Simulation summary

Fe3Pt2Ni3 (space group Pmmm) (-1% biaxial strain in the (010) plane) was studied in PBE, where its total magnetic moment per atom equals 1.4 μB/atom.